First-principles data

formula; symmetry; functional; average distance from the Sn site to its 10 nearest neighbors [Å]
W2GeSn3; Cm; r²SCAN; 2.940